First-principles data

O vacancy with added Cl near the amorphous HfO2/amorphous In2O3 interface, 2.4 Å into the a-In2O3 from interface 1 by r2SCAN (remark: one site in one model; one charge is only metastable; the glass itself may hold the carrier; includes a wider rearrangement of the stack; the same calculation in HSE06 missed its lab check) → (+2/+1) charge transition level above the a-In2O3 VBM -0.15 eV